| Formula | Space group | System | Functional | Result |
|---|---|---|---|---|
| Hf₄Ca₃SrO₁₂ | Pm | - | r2SCAN | volumetric mass density 7.14 g/cm3; formation energy with respect to competing phases 8 meV/atom; cohesive energy 7.02 eV per atom |
| orthorhombic Bi₂SiO₅ | Cmc2₁ | neutral O-site vacancy (VO) | r2SCAN with the RPA's correction | RPA-corrected E_f(V_O) 4.00 eV |
| Zr₄N₅ | C2/m | neutral N-site vacancy (VN), N-rich chemical potentials | r2SCAN | formation enthalpy 3.64 eV |
| HfThN₂ | R-3m | (0001) surface | r2SCAN | E_surf 2.17 J/m² |
| Nb₂SrO₄ | Pbcm | (010) surface | r2SCAN | VBM depth below vacuum 2.43 eV |
| Co₈NbHf₃ | R3m | - | r2SCAN | volumetric mass density 11.31 g/cm3; formation energy with respect to competing phases 46 meV/atom; cohesive energy 5.48 eV per atom; DOS(EF) 0.66 per eV per atom |
| Al₇Cu₅Zr | Imm2 | - | r2SCAN | bulk modulus B0 131 GPa |
| Ti₃GeN₂ | P6₃/mmc | - | r2SCAN | net magnetization 0.00 Bohr magnetons per atom |
| OsTcTi₂ | Fm-3m | (331) surface | r2SCAN+rVV10 | E_surf 3.44 J/m² |
| Y16Bi15CoO48 | P1 | - | r2SCAN | formation energy -2.52 eV per atom |
| Ru₂TaSc | Fm-3m | (111) surface | r2SCAN+rVV10 | E_surf 3.10 J/m² |
| Zn₃TeS₂ | Cc | - | HSE06 | formation energy -0.81 eV per atom |